## zinc-blende GeSi, Cr incorporated on the Si sublattice, ordered model, neutral, 2 unpaired electrons, 1e20 defects/cm³
PBEsol (partly with r²SCAN force constants) + T-matrix and Boltzmann transport results
remark: the same calculation in r2SCAN missed its lab check; leaves out scattering by the defect's spin or reorientation; from a small supercell, whose images affect the defect strongly; the real, disordered material conducts heat much less well
average phonon-defect scattering rate at 0.5 THz due to the mass difference only: 0.0013 ns⁻¹
average phonon-defect scattering rate at 1 THz due to the mass difference only: 0.024 ns⁻¹
average phonon-defect scattering rate at 1.5 THz due to the mass difference only: 0.16 ns⁻¹
average phonon-defect scattering rate at 2 THz due to the mass difference only: 1.0 ns⁻¹
average phonon-defect scattering rate at 3 THz due to the mass difference only: 6.7 ns⁻¹
average phonon-defect scattering rate at 4 THz due to the mass difference only: 4.1 ns⁻¹

## ZnInGaO4 [R3m], Au on Ga's site, ordered model, neutral, 1e20 defects/cm³
PBEsol (partly with r²SCAN force constants) + T-matrix and Boltzmann transport results
remark: the same calculation in r2SCAN missed its lab check; the real, disordered material conducts heat much less well
average phonon-defect scattering rate at 0.5 THz due to the mass difference only: 0.021 ns⁻¹
average phonon-defect scattering rate at 1 THz due to the mass difference only: 0.38 ns⁻¹
average phonon-defect scattering rate at 1.5 THz due to the mass difference only: 2.6 ns⁻¹
average phonon-defect scattering rate at 2 THz due to the mass difference only: 11 ns⁻¹
average phonon-defect scattering rate at 3 THz due to the mass difference only: 30 ns⁻¹
average phonon-defect scattering rate at 4 THz due to the mass difference only: 39 ns⁻¹

## cubic diamond (C), O substitutional, charge -1, 1 unpaired electron, no free-carrier scattering, 1e20 defects/cm³
PBEsol (partly with r²SCAN force constants) + T-matrix and Boltzmann transport results
remark: the same calculation in r2SCAN missed its lab check on dopants that give free carriers; leaves out scattering by the defect's spin or reorientation; rough, as its spin state depends on the k-points
average phonon-defect scattering rate at 4 THz due to the mass difference only: 0.0051 ns⁻¹
average phonon-defect scattering rate at 6 THz due to the mass difference only: 0.028 ns⁻¹
average phonon-defect scattering rate at 8 THz due to the mass difference only: 0.097 ns⁻¹
average phonon-defect scattering rate at 12 THz due to the mass difference only: 0.71 ns⁻¹
average phonon-defect scattering rate at 16 THz due to the mass difference only: 4.5 ns⁻¹
average phonon-defect scattering rate at 24 THz due to the mass difference only: 9.6 ns⁻¹

## B1 MgO, Ga incorporated on the Mg sublattice, charge +1, no free-carrier scattering, 1e20 defects/cm³
PBEsol (partly with r²SCAN force constants) + T-matrix and Boltzmann transport results
remark: the same calculation in r2SCAN missed its lab check on dopants that give free carriers
average phonon-defect scattering rate at 2 THz due to the mass difference only: 0.44 ns⁻¹
average phonon-defect scattering rate at 3 THz due to the mass difference only: 3.4 ns⁻¹
average phonon-defect scattering rate at 4 THz due to the mass difference only: 23 ns⁻¹
average phonon-defect scattering rate at 6 THz due to the mass difference only: 150 ns⁻¹
average phonon-defect scattering rate at 8 THz due to the mass difference only: 31 ns⁻¹
average phonon-defect scattering rate at 12 THz due to the mass difference only: 18 ns⁻¹

## BN [F$\bar{4}$3m, no. 216], F incorporated on the N sublattice, charge +2, no free-carrier scattering, 1e20 defects/cm³
r²SCAN + T-matrix and Boltzmann transport results
remark: this method missed its lab check on dopants that give free carriers
average phonon-defect scattering rate at 3 THz due to the mass difference only: 0.0036 ns⁻¹
average phonon-defect scattering rate at 4 THz due to the mass difference only: 0.012 ns⁻¹
average phonon-defect scattering rate at 6 THz due to the mass difference only: 0.065 ns⁻¹
average phonon-defect scattering rate at 8 THz due to the mass difference only: 0.23 ns⁻¹
average phonon-defect scattering rate at 12 THz due to the mass difference only: 1.8 ns⁻¹
average phonon-defect scattering rate at 16 THz due to the mass difference only: 9.0 ns⁻¹

## wurtzite AlN, Ir incorporated on the Al sublattice, charge +2, no free-carrier scattering, 1e20 defects/cm³
PBEsol (partly with r²SCAN force constants) + T-matrix and Boltzmann transport results
remark: the same calculation in r2SCAN missed its lab check on dopants that give free carriers; from a small supercell, whose images affect the defect strongly
average phonon-defect scattering rate at 2 THz due to the mass difference only: 11 ns⁻¹
average phonon-defect scattering rate at 3 THz due to the mass difference only: 250 ns⁻¹
average phonon-defect scattering rate at 4 THz due to the mass difference only: 390 ns⁻¹
average phonon-defect scattering rate at 6 THz due to the mass difference only: 70 ns⁻¹
average phonon-defect scattering rate at 8 THz due to the mass difference only: 65 ns⁻¹
average phonon-defect scattering rate at 12 THz due to the mass difference only: 73 ns⁻¹

## diamond-cubic Ge [Fd$\bar{3}$m, no. 227], Si substitutional, neutral, 1e20 defects/cm³
PBEsol (partly with r²SCAN force constants) + T-matrix and Boltzmann transport results
remark: the same calculation in r2SCAN missed its lab check; the host's gap nearly or wholly closes in this functional
average phonon-defect scattering rate at 0.5 THz due to the mass difference only: 0.0052 ns⁻¹
average phonon-defect scattering rate at 1 THz due to the mass difference only: 0.089 ns⁻¹
average phonon-defect scattering rate at 1.5 THz due to the mass difference only: 0.64 ns⁻¹
average phonon-defect scattering rate at 2 THz due to the mass difference only: 4.1 ns⁻¹
average phonon-defect scattering rate at 3 THz due to the mass difference only: 19 ns⁻¹
average phonon-defect scattering rate at 4 THz due to the mass difference only: 4.0 ns⁻¹

## beta-Ga$_{2}$O$_{3}$ [C2/m, no. 12], Ti incorporated on the Ga sublattice, octahedral Ga site, charge +1, no free-carrier scattering, 1e20 defects/cm³
r²SCAN + T-matrix and Boltzmann transport results
remark: this method missed its lab check on dopants that give free carriers; the change in the bonds probably reaches beyond the atoms calculated
average phonon-defect scattering rate at 1.5 THz due to the mass difference only: 0.040 ns⁻¹
average phonon-defect scattering rate at 2 THz due to the mass difference only: 0.15 ns⁻¹
average phonon-defect scattering rate at 3 THz due to the mass difference only: 0.68 ns⁻¹
average phonon-defect scattering rate at 4 THz due to the mass difference only: 4.9 ns⁻¹
average phonon-defect scattering rate at 6 THz due to the mass difference only: 12 ns⁻¹